Computed values

[r²SCAN] Na at the Σ9 (114)[1-10] symmetric tilt grain boundary in bcc Mo, substituting for Mo 2.1 Å from the boundary plane, one solute atom per 0.84 nm² (remark: this method missed its lab check): segregation energy ΔE_seg from a bulk Mo substitutional site (negative if bound) = -0.73 eV